DFT results

| crystal | symmetry | system | method | result |
|---|---|---|---|---|
| MgMn6Sn6 | P6/mmm | Si replacing Sn (site 1 of 3), Si doping level: 16.7% | HSE | density of states within about 0.4 eV of the Fermi energy 0.404 states/eV per atom; electron spin polarization in an energy window around EF -33.24 %; maximum site-projected spin moment 3.518 μB |
| CuNiPd4Sn2 | Pmmm | Pt replacing Pd (site 1 of 3), Pt doping level: 6.25% | GGA-PBEsol | density of states within about 0.4 eV of the Fermi energy 0.385 states/eV per atom |
| Ca2Cu2Sn (010) surface | C2/c | film 11.2 angstroms in thickness | HSE | density of states within about 0.4 eV of the Fermi energy 0.306 states/eV per atom |
| Co2Nb | Cmcm | - | GGA-PBEsol | density of states within about 0.4 eV of the Fermi energy 1.465 states/eV per atom; electron spin polarization in an energy window around EF -5.84 %; maximum site-projected spin moment 0.525 μB |
| GaIrRhZn | F-43m | Pd replacing Ir, Pd doping level: 25% | HSE | density of states within about 0.4 eV of the Fermi energy 0.169 states/eV per atom |
| SnTiNb2S8 | C2 | Bi substituting for Sn, 1 in 4 | GFN1-xTB (tight binding) | density of states within about 0.4 eV of the Fermi energy 1.083 states/eV per atom |
| Zr3TaS8 | R-3m | Bi substituting for Ta, 1 in 4 | EV93 | density of states within about 0.4 eV of the Fermi energy 0.268 states/eV per atom |
| CrHf2Mn3 | R-3m | Ti replacing Mn, 1 of 12 replaced | GGA-PBEsol | density of states within about 0.4 eV of the Fermi energy 1.014 states/eV per atom; electron spin polarization in an energy window around EF 15.84 %; total spin magnetic moment of the cell 4.566 μB; maximum site-projected spin moment 0.780 μB |
| Sc3As2 | Pnma | - | r²SCAN | density of states within about 0.4 eV of the Fermi energy 0.724 states/eV per atom |
| Ir2O7Sc2 | Fd-3m | Bi replacing Ir, 1 of 8 replaced | GGA-PBEsol | density of states within about 0.4 eV of the Fermi energy 0.384 states/eV per atom |
| Y7Ni2Te2 | Imm2 | - | GGA-PBEsol | density of states within about 0.4 eV of the Fermi energy 0.912 states/eV per atom |
| AlB8Ta3 | P6/mmm | - | HSE | density of states within about 0.4 eV of the Fermi energy 0.215 states/eV per atom |
| C2Si7Sn | Cm | neutral Li interstitial, 30-atom host supercell | rMS-RPBEl | density of states within about 0.4 eV of the Fermi energy 0.111 states/eV per atom |
| orthorhombic tungsten monoboride | - | Zr replacing W, 1 of 14 replaced | HSE | density of states within about 0.4 eV of the Fermi energy 0.299 states/eV per atom |
| MoNNb | P3m1 | - | r²SCAN | density of states within about 0.4 eV of the Fermi energy 0.632 states/eV per atom |
| B2InO6Sr | R-3 | - | optPBE-vdW | density of states within about 0.4 eV of the Fermi energy 0.468 states/eV per atom |